Calculated properties

HfB2 (hafnium boride) (P6/mmm), O trapped at a vacancy of B, O neighboring 1 B, incl. B vacancy formation, μ_O from O2(g), μ_B from pure B
functional: r2SCAN meta-GGA
remark: not checked against measurements
solution energy (without zero-point energy): 1.82 eV
solution energy (with zero-point energy): 1.87 eV

TiC (titanium carbide) (Fm-3m), Nb_i center
functional: RPBE on r2SCAN geometries
remark: not checked against measurements; it pushes an atom of Ti off its site
solution energy (against bulk Nb): 7.65 eV